DFT results

crystal, system, functional, remark, change in work function on coating [eV]
bare Ta(110) surface, "ordered monolayer of the phosphonic acid C11H26NO3P (R-PO(OH)2 → RPO3H* + ½ H2, R = 11-aminoundecyl), packing density 4.35 molecules/nm², 1 per supercell", rev-vdW-DF2, this kind of calculation missed its lab check; such changes were mostly too negative, -2.02